We ran HISS+SOC on CaAuCuGe2 (space group I-4m2) and found that its density of states within about 0.2 eV of the Fermi level is 0.260 states/eV per atom. When Co7Au (space group Fm-3m) is calculated with r2SCAN, the density of states within about 0.2 eV of the Fermi level is 0.959 states/eV per atom, the spin polarisation near the Fermi level is -72.75 % and the largest spin moment on one atom is 1.974 μB. When Pb2CuS3 (space group Immm) is calculated with r2SCAN+SOC, the density of states within about 0.2 eV of the Fermi level is 0.155 states/eV per atom. We ran r2SCAN+rVV10 on BaGaNi (space group No. 194) and found that its density of states within about 0.2 eV of the Fermi level is 0.972 states/eV per atom. We ran LDA on Pd₃RhZn₄ (space group No. 123) and found that its density of states within about 0.2 eV of the Fermi level is 0.225 states/eV per atom. We ran PBEsol on AgY2 (space group P4/mmm) (on the lattice of MgY2) and found that its density of states within about 0.2 eV of the Fermi level is 1.128 states/eV per atom, its Drude plasma energy (mean over directions) is 3.312 eV, its Drude plasma energy (in the basal plane) is 3.814 eV, its Drude plasma energy (along c) is 1.954 eV, its resistivity times mean free path, ρλ (mean over directions) is 15.27 10⁻¹⁶ Ω m² and its resistivity times mean free path, ρλ (in the basal plane) is 11.62 10⁻¹⁶ Ω m². We ran PBEsol on AuRuZn₂ (space group No. 123) and found that its density of states within about 0.2 eV of the Fermi level is 0.399 states/eV per atom, its mean Fermi velocity is 5.144 10⁵ m/s, its shear modulus (Hill average) is 73.99 GPa, its Young's modulus (Hill average) is 195.5 GPa, its elastic constant C11 is 277.9 GPa and its elastic constant C12 is 124.0 GPa. We ran r2SCAN on C₃Hf₄TaV (space group No. 156) and found that its density of states within about 0.2 eV of the Fermi level is 0.677 states/eV per atom, its spin polarisation near the Fermi level is 6.40 % and its largest spin moment on one atom is 0.695 μB.